Q: What does r2SCAN give for polar orthorhombic (Pca21) Hf0.5Zr0.5O2 with V on 12.5% of the cation sites and N on 6.25% of the anion sites (0 GPa, one Hf14Zr14V4O60N4 quasirandom supercell, lowest of the unconstrained ferroelectric switching paths found, 32 formula units) (remark: not checked against measurements)?
A: The switching barrier is 47.3 meV per formula unit.

Task: estimate the HSE06 on r2SCAN+rVV10 geometries result for hexagonal wurtzite AlN with a cation-site Zn fraction of 2.08% and an anion-site O fraction of 2.08% (0 GPa, one Al47ZnN47O quasirandom supercell, lowest of the unconstrained ferroelectric switching paths found, 48 formula units) (remark: not checked against measurements).
Answer: switching barrier 88.5 meV per formula unit

Task: estimate the HSE06 on r2SCAN+rVV10 geometries result for polar orthorhombic (Pca21) ZrO2 with Sr on 3.12% of the cation sites and compensating vacancies on 1.56% of the O sites ((001) film, +3% biaxial strain, one Zr31SrO63 SQS, lowest-barrier unconstrained switching path found, 32 f.u.) (remark: not checked against measurements; the path passes a structure below both polar states; its saddle is one of uniform reversal).
Answer: switching barrier 2.9 meV per formula unit

Q: What does LDA give for magnesium- and tantalum-codoped wurtzite AlN, with 25% and 12.5% of cation sites occupied, respectively ((0001) film, -1% biaxial strain, one Al30Mg12Ta6N48 SQS, lowest-barrier unconstrained switching path found, 48 f.u.) (remark: not checked against measurements)?
A: The switching barrier is 64.4 meV per formula unit.

Q: What does r2SCAN+rVV10 give for Lu-substituted wurtzite AlN (8.33% cation-site substitution) ((0001) film, +3% biaxial strain, one Al44Lu4N48 SQS, lowest-barrier unconstrained switching path found, 48 f.u.) (remark: not checked against measurements)?
A: The switching barrier is 66.2 meV per formula unit.

Task: estimate the r2SCAN result for polar orthorhombic (Pca21) HfO2 with Ba on 3.12% of the cation sites and compensating vacancies on 1.56% of the O sites ((001) film, +1% biaxial strain, one Hf31BaO63 SQS, lowest-barrier unconstrained switching path found, 32 f.u.) (remark: not checked against measurements; the path passes a structure below both polar states).
Answer: switching barrier 34.5 meV per formula unit

Task: estimate the PBEsol result for polar orthorhombic (Pca21) HfO2 ((101) film at -2% biaxial strain, uniform polarization reversal through the tetragonal structure) (remark: not checked against measurements).
Answer: switching barrier 79.6 meV per formula unit and spontaneous polarization (half the charge switched along c) 58.3 μC/cm²

Task: estimate the LDA result for polar orthorhombic (space group No. 29) HfO2 co-substituted with Al (3.12% of cation sites) and Gd (3.12% of cation sites) plus compensating O-site vacancies (1.56% of O sites) (cell relaxed to zero stress, single Hf30AlGdO63 SQS, all units switched together via the tetragonal structure) (remark: not checked against measurements; the tetragonal structure is distorted).
Answer: switching barrier 56.6 meV per formula unit, energy of the reversed state relative to the start, with the dopants left in place 5.7 meV per formula unit and spontaneous polarization (half the charge switched along c) 50.8 μC/cm²

Q: What does LDA give for polar orthorhombic ZrO2 (space group 29) with a cation-site Ti fraction of 6.25% ((111) film, +3% biaxial strain, one Zr30Ti2O64 SQS, lowest-barrier unconstrained switching path found, 32 f.u.) (remark: not checked against measurements; the polar phase is strongly distorted)?
A: The switching barrier is 0.7 meV per formula unit.

Task: estimate the r2SCAN+rVV10 result for polar orthorhombic (Pca21) Hf0.5Zr0.5O2 with Cd on 6.25% of the cation sites and compensating vacancies on 3.12% of the O sites (zero external stress, one special quasi-random Hf15Zr15Cd2O62 cell, domain-wall-free switching with interchange of the spacer and polar layers) (remark: not checked against measurements).
Answer: switching barrier 61.1 meV per formula unit, energy of the reversed state relative to the start, with the dopants left in place 39.9 meV per formula unit and spontaneous polarization (half the charge switched along c) 48.6 μC/cm²

Q: What does PBEsol give for polar orthorhombic (Pca21) ZrO2 with Y on 6.25% of the cation sites and compensating vacancies on 1.56% of the O sites (film orientation (001), biaxial strain +1%, one Zr30Y2O63 SQS, switching path: uniform, via tetragonal) (remark: not checked against measurements; the tetragonal structure is no minimum here, so the path may pass by others)?
A: The switching barrier is 34.8 meV per formula unit, the energy of the reversed state relative to the start, with the dopants left in place is 12.3 meV per formula unit and the spontaneous polarization (half the charge switched along c) is 45.8 μC/cm².

Q: What does r2SCAN+rVV10 give for polar orthorhombic (Pca21) Hf0.5Zr0.5O2 with In on 18.8% of the cation sites and compensating vacancies on 4.69% of the O sites (stress-free, one quasi-random Hf13Zr13In6O61 cell, lowest unconstrained path found for polarization reversal in 32 formula units) (remark: not checked against measurements; the polar phase is strongly distorted; a more distorted form of the stress-free polar phase is lower; its saddle is one of uniform reversal)?
A: The switching barrier is 39.9 meV per formula unit.

Task: estimate the PBEsol result for Ga/Ta co-substituted Pca2₁ Hf0.5Zr0.5O2 (Ga on 3.12% of cation sites, Ta on 3.12% of cation sites) (stress-free, single Hf15Zr15GaTaO64 special quasirandom structure, collective polarization reversal through the Pbcm intermediate with oxygen crossing the cation planes) (remark: not checked against measurements).
Answer: switching barrier 148.2 meV per formula unit, energy of the reversed state relative to the start, with the dopants left in place -0.5 meV per formula unit and spontaneous polarization (half the charge switched along c) 69.4 μC/cm²

Task: estimate the LDA result for polar orthorhombic (Pca21) Hf0.5Zr0.5O2 with Sc on 12.5% of the cation sites and Nb on 12.5% of the cation sites (stress-free, one quasi-random Hf12Zr12Sc4Nb4O64 cell, uniform polarization reversal with oxygen crossing the cation planes, through Pbcm) (remark: not checked against measurements).
Answer: switching barrier 131.8 meV per formula unit, energy of the reversed state relative to the start, with the dopants left in place 0.7 meV per formula unit and spontaneous polarization (half the charge switched along c) 66.4 μC/cm²

Task: estimate the HSE06 on r2SCAN+rVV10 geometries result for polar orthorhombic ZrO2 (space group 29) with a cation-site Si fraction of 3.12% (zero external stress, one special quasi-random Zr31SiO64 cell, domain-wall-free switching with interchange of the spacer and polar layers) (remark: not checked against measurements).
Answer: switching barrier 16.5 meV per formula unit

Q: What does r2SCAN give for B-substituted wurtzite Al0.67Sc0.33N (8.33% cation-site substitution) (-1% biaxially strained (0001) film, disorder represented by a single Al28Sc16B4N48 SQS, concerted polarization flip through the flat-layered hexagonal structure) (remark: not checked against measurements)?
A: The switching barrier is 257.5 meV per formula unit and the energy of the reversed state relative to the start, with the dopants left in place is 19.9 meV per formula unit.

Task: estimate the HSE06 on r2SCAN+rVV10 geometries result for wurtzite GaN ((0001) film at +1% biaxial strain, lowest unconstrained path found for polarization reversal in 48 formula units) (remark: not checked against measurements).
Answer: switching barrier 113.6 meV per formula unit

Task: estimate the r2SCAN result for zinc- and molybdenum-codoped wurtzite GaN, with 12.5% and 4.17% of cation sites occupied, respectively (fully relaxed, one Ga40Zn6Mo2N48 SQS, uniform switching through the layered hexagonal (P6_3/mmc) structure) (remark: not checked against measurements).
Answer: switching barrier 372.4 meV per formula unit, energy of the reversed state relative to the start, with the dopants left in place 5.2 meV per formula unit and spontaneous polarization (half the charge switched along c) 131.4 μC/cm²

Q: What does r2SCAN give for La-substituted wurtzite Al0.67Sc0.33N (8.33% cation-site substitution) ((0001) film, +3% biaxial strain, one Al28Sc16La4N48 SQS, lowest-barrier unconstrained switching path found, 48 f.u.) (remark: not checked against measurements)?
A: The switching barrier is 39.0 meV per formula unit.

Task: estimate the PBEsol result for polar orthorhombic (Pca21) HfO2 with Sr on 3.12% of the cation sites and compensating vacancies on 1.56% of the O sites (uniform switching with polar-spacer interchange, (001) film, ε_biax = 0%, one quasirandom Hf31SrO63 cell) (remark: not checked against measurements).
Answer: switching barrier 49.1 meV per formula unit, energy of the reversed state relative to the start, with the dopants left in place 20.8 meV per formula unit and spontaneous polarization (half the charge switched along c) 49.9 μC/cm²

Task: estimate the HSE06 on r2SCAN+rVV10 geometries result for polar orthorhombic (Pca21) Hf0.5Zr0.5O2 with Gd on 6.25% of the cation sites and compensating vacancies on 1.56% of the O sites ((001) film at +1% biaxial strain, one quasi-random Hf15Zr15Gd2O63 cell, uniform polarization reversal with oxygen crossing the cation planes, through Pbcm) (remark: not checked against measurements).
Answer: switching barrier 179.6 meV per formula unit

Task: estimate the PBEsol result for polar orthorhombic (Pca21) ZrO2 with Mg on 3.12% of the cation sites and compensating vacancies on 1.56% of the O sites (uniform cation-plane-crossing switching path through Pbcm (oxygen crosses), (001) film, ε_biax = -1%, one quasirandom Zr31MgO63 cell) (remark: not checked against measurements).
Answer: switching barrier 128.7 meV per formula unit, energy of the reversed state relative to the start, with the dopants left in place 0.0 meV per formula unit and spontaneous polarization (half the charge switched along c) 64.7 μC/cm²

Q: What does r2SCAN+rVV10 give for polar orthorhombic (Pca21) ZrO2 with Co on 3.12% of the cation sites and compensating vacancies on 1.56% of the O sites (0 GPa, one Zr31CoO63 quasirandom supercell, lowest of the unconstrained ferroelectric switching paths found, 32 formula units) (remark: not checked against measurements)?
A: The switching barrier is 28.3 meV per formula unit.

Task: estimate the r2SCAN result for Gd/Ta co-substituted Pca2₁ Hf0.5Zr0.5O2 (Gd on 6.25% of cation sites, Ta on 6.25% of cation sites) (0 GPa, one Hf14Zr14Gd2Ta2O64 quasirandom supercell, lowest of the unconstrained ferroelectric switching paths found, 32 formula units) (remark: not checked against measurements; its saddle is one of uniform reversal).
Answer: switching barrier 42.4 meV per formula unit